First-principles data

the symmetric (101)[010] tilt GB in CuAl2 (θ phase) decorated with C interstitials (boundary loaded with 1.08 solute atoms per nm²) was studied in r2SCAN (remark: a lower structure of the clean boundary exists), where its shortest C–Al interatomic distance equals 1.94 angstrom and its GB expansion along the plane normal, referenced to the clean GB equals 0.03 angstrom.